First-principles data

compound & space group & case & theory & result \\
\hline
FeNiAl2 & Pmmm & - & DFT-r2SCAN & net spin moment 0.00 μB/atom \\
Tl₂SiTe₃ & No. 62 & - & r2SCAN+rVV10 & calculated density 6.85 g cm⁻³; energy relative to the most stable decomposition products 35 meV atom⁻¹; cohesive energy of the solid 3.07 eV per atom \\
Mg₄SiN₄ & No. 63 & (310) facet & DFT-r2SCAN & ionization potential 3.29 eV \\
Al₃Ti₄N₇ (aluminum titanium nitride) & No. 156 & - & linear response in PBEsol & electron-phonon coupling strength 0.77 \\